DFT results

Within rev-vdW-DF2, an ordered monolayer of the phosphonic acid C8H19O3P (R-PO(OH)2 → RPO3H* + ½ H2, R = octyl) on clean copper (100) surface (molecules packed at 3.94 per nm², 1 to a cell) is found to have a tail gauche bond count of 0 per cell, a mean number of adsorbate–substrate bonds of 3 per molecule and an average adsorbate–substrate bond length d(O–Cu) of 2.12 Å.